Bi5SbSeTe8, two-dimensional crystal, under an in-plane biaxial strain of +2% / MS2 / ionisation energy 5.41 eV
Hf2TiS3Se3, two-dimensional crystal / DFT-PBE / ionisation energy 5.62 eV
SnGeSb4Te8, two-dimensional crystal, uniaxial strain of +0.8% in the sheet plane, transverse to the shortest primitive vector / PBE+D3(BJ) (remark: doubtful: the k-points may have missed a band edge, or a crossing of bands) / ionisation energy 4.87 eV
Sb4S3SeTe2, sheet, +2.4% uniaxial strain in its plane, at right angles to a shortest lattice vector / DFT (LDA) (remark: doubtful) / ionisation energy 5.39 eV
gallium selenide (GaSe), two-dimensional crystal / vdW-DF2 / ionisation energy 5.97 eV
HSnPO3, two-dimensional crystal / DFT-r2SCAN / ionisation energy 6.40 eV
Sb2OS2, sheet, +4.8% uniaxial strain in its plane, at right angles to a shortest lattice vector, other dimensions held / DFT-r2SCAN / ionisation energy 5.64 eV
WS2, sheet, +4.5% uniaxial strain along a shortest lattice vector, other dimensions held / WC / ionisation energy 5.66 eV
ZrSe2, sheet / HSEsol / ionisation energy 6.23 eV
Bi2GaSbTe6, two-dimensional crystal, keeping the Bi2InSbTe6 lattice / DFT-HSE06 / ionisation energy 5.38 eV
indium monoselenide (InSe), two-dimensional crystal / HSE06@PBE / ionisation energy 6.39 eV
molybdenum trioxide (MoO3), two-dimensional crystal / DFT-PBE / ionisation energy 8.49 eV
Bi2Br2ClI3, sheet / HSEsol (remark: doubtful) / ionisation energy 7.48 eV
Ga2SeS, two-dimensional crystal, under an in-plane biaxial strain of +2% / HSE03 (remark: doubtful) / ionisation energy 6.51 eV
CrMoO6, two-dimensional crystal / DFT-PBE (remark: doubtful) / ionisation energy 8.24 eV
CaZnCl4, sheet, +1.5% biaxial strain in its plane / DFT-r2SCAN / ionisation energy 8.28 eV